PtCu3 (100) [I4/mmm], 9.3 Å film by rev-vdW-DF2 → vacuum work function 5.17 eV
KSrSb [P63/mmc] by r2SCAN meta-GGA → mh* (harmonic average over directions) 0.195 m₀
CuHgO2 [C2/m] by HSE12 → magnetic moment 0.25 μ_B/atom
ZnVO3 [P-1] by vdW-DF-C09 (remark: doubtful: it includes the strain energy of another functional's geometry) → E_f -2.06 eV/atom
Fe3GaSi2 [P6/mmm] by HSE06 hybrid DFT → density of states N(E) averaged over approximately EF ± 0.4 eV 0.235 states/eV per atom, spin polarisation of the electronic states near the Fermi level -25.28 %, highest spin magnetic moment among all atomic sites 2.370 Bohr magnetons
2H-WSe2, Ge on the W site (Ge(W)), 1 in 18 by r2SCAN+D3(BJ) → lattice constant a 3.321 Å, unit-cell parameter c 13.02 Å, average distance from the impurity site to the 6 nearest atoms 2.562 Å, atomic volume change ΔΩ/Ω0 0.998 %
Li3YAs2, film with its surfaces parallel to the (10-10) planes, about 11 Å thick (on the ordered crystal's own axes) by vdW-DF-cx → ionization potential (IP) 3.66 eV
Na3AlAs2 [Ibam], Sn substituting for As, 1 in 16 by HSE06 hybrid DFT → theoretical maximum bandgap in the neighbourhood of the Fermi energy 0.553 eV, theoretical energy gap between occupied and unoccupied states 0.518 eV, cell spin magnetic moment 1 Bohr magnetons, highest spin magnetic moment among all atomic sites 0.248 Bohr magnetons
RuCo4Ni [Amm2] by HSE06 hybrid DFT → theoretical Eg 0.00 eV
NiAs-type AlP [P63/mmc], (11-20) surface, 10.7 Å film by r2SCAN+D4 → vacuum work function 5.72 eV
Hf2TaNbGe2 (100) [Immm], 3.8 Å film by r2SCAN+SOC → density of states N(E) averaged over approximately EF ± 0.2 eV 1.328 states/eV per atom
CuGaSi2O6 [R3] by DFT-LDA → theoretical maximum bandgap in the neighbourhood of the Fermi energy 1.014 eV, theoretical energy gap between occupied and unoccupied states 0.449 eV
Fe4P2O11 [P-1] by SevenNet-l3i5 (machine-learned potential) (remark: not the ground state) → bulk modulus K 118 GPa
MgIn2GeO6 [R3], P on the O site (P(O)) (site 2 of 2), 1 in 24 by r2SCAN+rVV10 → cell spin magnetic moment 1 Bohr magnetons, highest spin magnetic moment among all atomic sites 0.390 Bohr magnetons
Ta5GaB2 [Fmmm] by r2SCAN meta-GGA → density of states N(E) averaged over approximately EF ± 0.4 eV 0.426 states/eV per atom
PtNiCuAl3 [P3m1] by HSE06 hybrid DFT → density of states N(E) averaged over approximately EF ± 0.4 eV 0.211 states/eV per atom
L1₂-ordered Pt3Ag by DFT-LDA → density of states N(E) averaged over approximately EF ± 0.4 eV 0.909 states/eV per atom
V5W4Cr [P4/mmm] by GGA-PBEsol → density of states N(E) averaged over approximately EF ± 0.2 eV 0.835 states/eV per atom, shear modulus (VRH average) 61.12 GPa, polycrystalline Young's modulus (Hill) 169.9 GPa, c11 403.0 GPa, c12 183.9 GPa, c13 184.5 GPa
Ta3MoN4 (110) [P2/m], 12.5 Å film by HSE06 hybrid DFT → density of states N(E) averaged over approximately EF ± 0.2 eV 0.299 states/eV per atom
Ba6Se3S2 [C2] by GGA-PBEsol → E_f -1.85 eV/atom
Nb4V2C3, film with its surfaces parallel to the (10-10) planes, about 9 Å thick ({11-20} on the underlying hexagonal axes), with Hf for the outermost Nb by GGA-PBEsol → vacuum work function 3.27 eV
CaTi2O4 [Cmcm], P on the Ti site (P(Ti)), 8.33% P by BEEF-vdW → density of states N(E) averaged over approximately EF ± 0.4 eV 0.460 states/eV per atom
Sr4Si3GeF4 [Pm] by HSE06 hybrid DFT → formation energy referenced to the R-3m phases of SrGeF and SrSiF 2.126 meV per atom
Mg2Au9 [C2/m] by SevenNet-0 (machine-learned potential) → E_f -0.30 eV/atom
Ta4HfV3C6 [P1] by r2SCAN meta-GGA → density of states N(E) averaged over approximately EF ± 0.4 eV 0.438 states/eV per atom, formation energy referenced to the C2/m phases of Ta2V2C3 and Ta2Hf2C3 39.94 meV per atom
Ca4Tl4S4Br3Cl [R3m] by r2SCAN+rVV10 → V/N 28.7 Å³ per atom
SrMg4Ag2 (001) [P4_2/mnm], 11.4 Å film by HSE12s (remark: doubtful: it includes the strain energy of another functional's geometry) → surface energy per unit area 0.76 J m-2
Cd4SSe2Te [Pma2], Al substituting for Cd (next to 1 S, 1 Se and 2 Te), 1 in 16 by GGA-PBEsol → ΔE_sub 0.21 eV
PdNi5Te3Se5 [Cm] by GGA-PBEsol → V/N 19.0 Å³ per atom
YScGe2O7 [C2], neutral O vacancy (V(O)) (site 2 of 4), 33-atom cell, from the pure elements by GGA-PBEsol → E_form 3.98 eV
CaCu2O3 [Pmmn], Co on the Ca site (Co(Ca)), 1 in 8 by r2SCAN+rVV10 → density of states N(E) averaged over approximately EF ± 0.4 eV 0.184 states/eV per atom, spin polarisation of the electronic states near the Fermi level -10.13 %, highest spin magnetic moment among all atomic sites 2.579 Bohr magnetons
PbSnSSe [Cm], neutral S-on-Pb antisite (site 1 of 2), 36-atom cell by HSE12 → theoretical maximum bandgap in the neighbourhood of the Fermi energy 0.890 eV, theoretical energy gap between occupied and unoccupied states 0.890 eV